First-principles data

rock-salt TiN in Fm-3m, uniaxial strain ε = +3% along [001]
functional: PBE
density of states within about 0.2 eV of the Fermi level: 0.442 states/eV per atom
mean Fermi velocity: 6.743 10⁵ m/s
energy relative to the unstrained cell: 13.21 meV/atom
uniaxial stress, positive in tension: 13.80 GPa

CrNbSe₄ in P-6m2
functional: LDA (VWN)
remark: doubtful
density of states within about 0.2 eV of the Fermi level: 0.515 states/eV per atom

Sr₂TiNbO₆ in P4/mmm, +1.5% biaxial strain parallel to (001)
functional: PBE
density of states within about 0.2 eV of the Fermi level: 0.203 states/eV per atom

InNaO in P4/mmm, -2.4% biaxial strain parallel to (001)
functional: r2SCAN
density of states within about 0.2 eV of the Fermi level: 0.185 states/eV per atom
mean Fermi velocity: 6.480 10⁵ m/s

Si₂CGe in P-4m2
functional: PBEsol
density of states within about 0.2 eV of the Fermi level: 0.222 states/eV per atom
mean Fermi velocity: 5.205 10⁵ m/s

RuCo₃ in R-3m, -3% biaxial strain in (0001), no Poisson relaxation
functional: PBE
density of states within about 0.2 eV of the Fermi level: 1.270 states/eV per atom
mean Fermi velocity: 3.258 10⁵ m/s
spin polarisation near the Fermi level: -29.81 %
largest spin moment on one atom: 1.607 μB

NaTiO₂ in R-3m
functional: PBEsol
density of states within about 0.2 eV of the Fermi level: 0.626 states/eV per atom
mean Fermi velocity: 1.953 10⁵ m/s
spin polarisation near the Fermi level: 48.69 %
largest spin moment on one atom: 0.450 μB

Ge3C in P-4m2
functional: PBEsol
remark: doubtful
density of states within about 0.2 eV of the Fermi level: 0.103 states/eV per atom

TaRuCu2 in P4/mmm
functional: MS2
density of states within about 0.2 eV of the Fermi level: 0.555 states/eV per atom
mean Fermi velocity: 3.816 10⁵ m/s

Pt2Ni2GeSi3 in Pm, -0.8% biaxial strain in the (001) plane
functional: PBEsol
density of states within about 0.2 eV of the Fermi level: 0.249 states/eV per atom
energy relative to the unstrained cell: 1.564 meV/atom
mean in-plane stress, positive in tension: -2.270 GPa

K₂HgAs in P6₃/mmc
functional: LDA
density of states within about 0.2 eV of the Fermi level: 0.691 states/eV per atom

ordered Ta₁.₅Nb₁.₅Sn in Pmm2, +2% uniaxial deformation along [100], cell otherwise fixed
functional: LDA
density of states within about 0.2 eV of the Fermi level: 1.262 states/eV per atom

WSi₂ in P4/mmm
functional: PBE
density of states within about 0.2 eV of the Fermi level: 0.548 states/eV per atom

Ti₄CoAlN₂ in P-6m2, uniaxial strain ε = +1.5% along [0001]
functional: PBEsol
density of states within about 0.2 eV of the Fermi level: 0.742 states/eV per atom
energy relative to the unstrained cell: 2.337 meV/atom
uniaxial stress, positive in tension: 4.204 GPa

ordered PtSi₀.₂₅Ge₀.₇₅ in Pm, -0.5% biaxial strain parallel to (100)
functional: r2SCAN
density of states within about 0.2 eV of the Fermi level: 0.219 states/eV per atom

Zn₃Se₂Te in P-3m1, with the lattice vectors of Sn₃Se₂Te
functional: PBE
density of states within about 0.2 eV of the Fermi level: 0.431 states/eV per atom

α-MoB, +2% biaxial strain parallel to (100)
functional: r2SCAN
density of states within about 0.2 eV of the Fermi level: 0.337 states/eV per atom
energy relative to the unstrained cell: 16.00 meV/atom
mean in-plane stress, positive in tension: 12.11 GPa

Nb₄Sb₂O in P-6m2
functional: MS2
remark: doubtful
density of states within about 0.2 eV of the Fermi level: 0.289 states/eV per atom

AgNiPCl in R3m
functional: PBEsol
remark: doubtful: the average over energy may be far from the value at the Fermi level itself, and can even change the other way
density of states within about 0.2 eV of the Fermi level: 0.621 states/eV per atom

Sb₂S₂Te in I4/mmm, at 4.5 GPa
functional: r2SCAN
remark: doubtful
density of states within about 0.2 eV of the Fermi level: 0.097 states/eV per atom

Mn6SnGeC2 in P4/mmm
functional: LDA
remark: doubtful: the average over energy may be far from the value at the Fermi level itself, and can even change the other way
density of states within about 0.2 eV of the Fermi level: 0.776 states/eV per atom
spin polarisation near the Fermi level: -40.36 %

Hg in P6/mmm, uniaxial strain ε = -0.8% along [0001]
functional: r2SCAN
remark: doubtful
density of states within about 0.2 eV of the Fermi level: 0.148 states/eV per atom

PbSi3 in Fmm2
functional: r2SCAN
remark: doubtful
density of states within about 0.2 eV of the Fermi level: 0.042 states/eV per atom

Co2FeMg in Fm-3m
functional: r2SCAN
density of states within about 0.2 eV of the Fermi level: 0.896 states/eV per atom
mean Fermi velocity: 2.697 10⁵ m/s
spin polarisation near the Fermi level: -66.63 %
largest spin moment on one atom: 2.859 μB